Computed values

| compound | theory | remark | result |
|---|---|---|---|
| MgTe/CdTe on CdS0.1875Te0.8125(001) | HSE06 + spin-orbit coupling | - | ΔEc (second layer relative to the first layer) -1.02 eV; ΔEv (first layer relative to the second layer) -0.747 eV; calculated energy gap of the first layer 3.01 eV; calculated energy gap of the second layer 1.25 eV |
| β-Al0.25In0.25Ga1.5O3/β-Ga2O3 interface, (001) orientation, at the in-plane lattice constant of β-Ga2O3 | a dielectric-dependent hybrid + spin-orbit coupling | - | ΔEc (second layer relative to the first layer) -0.00262 eV; calculated energy gap of the first layer 5.04 eV; calculated energy gap of the second layer 5.04 eV |
| AlSb/Hg0.1875Zn0.5Mg0.3125S0.1875Te0.8125 interface, (110) orientation, at the in-plane lattice constant of AlSb | HSE06 + spin-orbit coupling | this method failed a lab check: barrier for electrons | ΔEc (second layer relative to the first layer) -0.654 eV |
| CdTe0.625S0.375/CdTe interface, (001) orientation, at the in-plane lattice constant of CdTe | HSE06 + spin-orbit coupling | - | ΔEc (second layer relative to the first layer) 0.295 eV; ΔEv (first layer relative to the second layer) -0.123 eV; calculated energy gap of the first layer 1.09 eV; calculated energy gap of the second layer 1.27 eV |
| InP/MgSe0.9375Te0.0625 on InP(110) | HSE06 + spin-orbit coupling | this method failed a lab check: barrier for electrons | ΔEc (second layer relative to the first layer) 0.755 eV |
| Ga0.125In0.875P/InP interface, (001) orientation, at the in-plane lattice constant of InP | HSE06 + spin-orbit coupling | - | ΔEc (second layer relative to the first layer) -0.00769 eV; ΔEv (first layer relative to the second layer) 0.0466 eV; calculated energy gap of the first layer 1.35 eV; calculated energy gap of the second layer 1.38 eV |
| Zn0.75Mg0.25O/ZnO interface, (0001) orientation, at the in-plane lattice constant of Mg0.3125Zn0.6875O | HSE06 + spin-orbit coupling | - | ΔEc (second layer relative to the first layer) -0.362 eV; calculated energy gap of the first layer 3.04 eV; calculated energy gap of the second layer 2.47 eV |
| Ga0.875In0.125As/Al0.4375Ga0.5625As0.75P0.25 interface, (001) orientation, at the in-plane lattice constant of AlAs0.9375P0.0625 | HSE06 + spin-orbit coupling | - | ΔEc (second layer relative to the first layer) 0.412 eV; ΔEv (first layer relative to the second layer) 0.390 eV; calculated energy gap of the first layer 1.09 eV; calculated energy gap of the second layer 1.89 eV |
| GaN/Ga0.8125In0.1875N interface, (10−10) orientation, at the in-plane lattice constant of GaN | HSE06 + spin-orbit coupling | - | ΔEc (second layer relative to the first layer) -0.484 eV; calculated energy gap of the first layer 3.22 eV |
| InSb0.25As0.75/Ga0.8125Al0.1875Sb interface, (001) orientation, at the in-plane lattice constant of GaSb | HSE06 + spin-orbit coupling | - | ΔEc (second layer relative to the first layer) 0.965 eV; ΔEv (first layer relative to the second layer) -0.224 eV; calculated energy gap of the first layer 0.0587 eV; calculated energy gap of the second layer 0.800 eV |
| Ge0.90625Si0.09375/Ge0.84375Si0.15625 interface, (001) orientation, at the in-plane lattice constant of Si0.25Ge0.75 | HSE06 + spin-orbit coupling | - | ΔEc (second layer relative to the first layer) 0.0259 eV; ΔEv (first layer relative to the second layer) 0.0668 eV; calculated energy gap of the first layer 0.806 eV; calculated energy gap of the second layer 0.899 eV |
| Hg0.3125Zn0.6875Se0.375Te0.625/Zn0.375Mg0.625Te on CdS0.5Te0.5(001) | HSE06 + spin-orbit coupling | - | ΔEc (second layer relative to the first layer) 1.21 eV; ΔEv (first layer relative to the second layer) 0.407 eV; calculated energy gap of the first layer 0.896 eV; calculated energy gap of the second layer 2.52 eV |
| Ge/Ge0.03125Si0.96875 interface, (001) orientation, at the in-plane lattice constant of Si0.25Ge0.75 | HSE06 + spin-orbit coupling | - | ΔEc (second layer relative to the first layer) -0.707 eV; ΔEv (first layer relative to the second layer) 0.632 eV; calculated energy gap of the first layer 0.704 eV; calculated energy gap of the second layer 0.629 eV |
| In0.6875Ga0.3125As/In0.8125Al0.1875P on InP(001) | HSE06 + spin-orbit coupling | - | ΔEc (second layer relative to the first layer) 0.659 eV; ΔEv (first layer relative to the second layer) 0.539 eV; calculated energy gap of the first layer 0.477 eV; calculated energy gap of the second layer 1.68 eV |
| In0.3125Ga0.6875As0.4375Sb0.5625/In0.5625Al0.0625Ga0.375As interface, (001) orientation, at the in-plane lattice constant of InP | HSE06 + spin-orbit coupling | - | ΔEc (second layer relative to the first layer) -0.333 eV; ΔEv (first layer relative to the second layer) 0.592 eV; calculated energy gap of the first layer 0.432 eV; calculated energy gap of the second layer 0.691 eV |
| Hg0.25Zn0.625Cd0.125S/ZnSe interface, (001) orientation, at the in-plane lattice constant of GaAs | HSE06 + spin-orbit coupling | - | ΔEc (second layer relative to the first layer) 0.639 eV; ΔEv (first layer relative to the second layer) -0.386 eV; calculated energy gap of the first layer 2.07 eV; calculated energy gap of the second layer 2.32 eV |
| AlSb/In0.5Ga0.5P0.5Sb0.5 interface, (001) orientation, at the in-plane lattice constant of In0.5Ga0.5P0.5Sb0.5 | HSE06 + spin-orbit coupling | - | ΔEc (second layer relative to the first layer) -0.475 eV; ΔEv (first layer relative to the second layer) 0.0732 eV; calculated energy gap of the first layer 1.26 eV; calculated energy gap of the second layer 0.856 eV |
| In0.25Ga0.75As0.4375P0.5625/In0.375Al0.5Ga0.125As interface, (001) orientation, at the in-plane lattice constant of In0.25Al0.75As | HSE06 + spin-orbit coupling | - | ΔEc (second layer relative to the first layer) 0.125 eV; ΔEv (first layer relative to the second layer) 0.0930 eV; calculated energy gap of the first layer 1.31 eV; calculated energy gap of the second layer 1.53 eV |
| In0.5Ga0.5P/Al0.5Ga0.5As on AlP0.75Sb0.25(001) | HSE06 + spin-orbit coupling | - | ΔEc (second layer relative to the first layer) 0.179 eV; ΔEv (first layer relative to the second layer) -0.191 eV; calculated energy gap of the first layer 1.95 eV; calculated energy gap of the second layer 1.94 eV |
| GaSb/Cd0.75Hg0.25Se interface, (110) orientation, at the in-plane lattice constant of GaSb | HSE06 + spin-orbit coupling | this method failed a lab check: barrier for electrons | ΔEc (second layer relative to the first layer) -0.928 eV |
| GaSb/In0.9375Ga0.0625As0.6875Sb0.3125 interface, (001) orientation, at the in-plane lattice constant of GaSb | HSE06 + spin-orbit coupling | a layer has next to no gap | ΔEc (second layer relative to the first layer) -0.798 eV; ΔEv (first layer relative to the second layer) 0.234 eV; calculated energy gap of the first layer 0.589 eV; calculated energy gap of the second layer 0.0250 eV |
| β-Ga1.75In0.25O3/β-Ga1.5In0.5O3 interface, (010) orientation, at the in-plane lattice constant of β-Al0.75In0.5Ga0.75O3 | a dielectric-dependent hybrid + spin-orbit coupling | - | ΔEc (second layer relative to the first layer) -0.233 eV; calculated energy gap of the first layer 4.74 eV; calculated energy gap of the second layer 4.45 eV |
| Si0.28125Ge0.6875Sn0.03125/Ge0.28125Si0.71875 interface, (001) orientation, at the in-plane lattice constant of Si0.75Ge0.25 | HSE06 + spin-orbit coupling | - | ΔEc (second layer relative to the first layer) -0.162 eV; ΔEv (first layer relative to the second layer) 0.528 eV; calculated energy gap of the first layer 0.650 eV; calculated energy gap of the second layer 1.02 eV |
| In0.5Ga0.5As0.5P0.5/Al0.5In0.5As interface, (001) orientation, at the in-plane lattice constant of InP | HSE06 + spin-orbit coupling | - | ΔEc (second layer relative to the first layer) 0.259 eV; ΔEv (first layer relative to the second layer) 0.158 eV; calculated energy gap of the first layer 1.01 eV; calculated energy gap of the second layer 1.43 eV |
| AlP0.5Sb0.5/AlSb on InAs0.5P0.5(001) | HSE06 + spin-orbit coupling | - | ΔEc (second layer relative to the first layer) 0.435 eV; ΔEv (first layer relative to the second layer) -0.446 eV; calculated energy gap of the first layer 1.26 eV; calculated energy gap of the second layer 1.25 eV |
| Al0.375Ga0.625As0.75P0.25/Ga0.75In0.25As interface, (001) orientation, at the in-plane lattice constant of GaAs | HSE06 + spin-orbit coupling | - | ΔEc (second layer relative to the first layer) -0.536 eV; ΔEv (first layer relative to the second layer) -0.392 eV; calculated energy gap of the first layer 1.88 eV; calculated energy gap of the second layer 0.950 eV |
| InAs/Al0.3125Ga0.6875Sb on GaSb(001) | HSE06 + spin-orbit coupling | - | ΔEc (second layer relative to the first layer) 1.19 eV; ΔEv (first layer relative to the second layer) -0.468 eV; calculated energy gap of the first layer 0.263 eV; calculated energy gap of the second layer 0.984 eV |
| GaP0.5As0.5/In0.125Al0.1875Ga0.6875As interface, (001) orientation, at the in-plane lattice constant of GaAs | HSE06 + spin-orbit coupling | - | ΔEc (second layer relative to the first layer) -0.253 eV; ΔEv (first layer relative to the second layer) -0.0975 eV; calculated energy gap of the first layer 1.73 eV; calculated energy gap of the second layer 1.38 eV |
| AlSb0.8125As0.1875/Ga0.9375Al0.0625Sb interface, (001) orientation, at the in-plane lattice constant of GaSb | HSE06 + spin-orbit coupling | - | ΔEc (second layer relative to the first layer) -0.293 eV; ΔEv (first layer relative to the second layer) -0.507 eV; calculated energy gap of the first layer 1.44 eV; calculated energy gap of the second layer 0.640 eV |
| Mg0.1875Zn0.8125Se/CdSe0.5625S0.4375 interface, (110) orientation, at the in-plane lattice constant of InP | HSE06 + spin-orbit coupling | - | ΔEc (second layer relative to the first layer) -0.517 eV; ΔEv (first layer relative to the second layer) 0.0180 eV; calculated energy gap of the first layer 2.11 eV; calculated energy gap of the second layer 1.61 eV |
| Ge/Ga0.3125Al0.6875As interface, (110) orientation, at the in-plane lattice constant of AlAs | HSE06 + spin-orbit coupling | this method failed a lab check: barrier for electrons | ΔEc (second layer relative to the first layer) 0.243 eV |
| Al0.1875Ga0.8125N/In0.0625Al0.0625Ga0.875N on Al0.1875Ga0.8125N(10−10) | HSE06 + spin-orbit coupling | - | ΔEc (second layer relative to the first layer) -0.285 eV; calculated energy gap of the first layer 3.62 eV; calculated energy gap of the second layer 3.13 eV |